## La3TlC (Pm-3m)
rev-vdW-DF2 results
DOS within ~0.2 eV of E_F: 0.658 states/eV per atom